Calculated properties

Crystal  Symmetry  Functional  Formation energy [eV/atom]
Ta5CuAl4  P4/mmm  BEEF-vdW  -0.2
Ti4Cu3  I4/mmm  PET-OMAD-S (machine-learned potential)  -0.1